Simulation summary

lithium thallium chromium fluoride LiTl<sub>2</sub>CrF<sub>6</sub> (R-3m, no. 166) / DFT-HSE06 / computed min. direct gap 5.13 eV
potassium barium bismuth oxide KBaBi<sub>2</sub>O<sub>6</sub> (Fm-3m, no. 225) / r2SCAN+rVV10 / photon-energy span of the optically clear window above the lowest-lying plasmon mode 0.43 eV / width of the photon-energy range with indefinite permittivity 0.00 eV / chroma C* 14 / L* value 34 / a* (CIE 1976 L*a*b*) -10 / color coordinate b* -9
intermetallic HfMnNi<sub>4</sub>Ga<sub>2</sub>(01-15) (R-3m, no. 166) / DFT-r2SCAN / WF 4.17 eV
potassium scandium telluride KSc<sub>2</sub>Te<sub>3</sub> (P-3m1, no. 164) / r2SCAN+rVV10 / shear modulus 26 GPa / E-modulus 65 GPa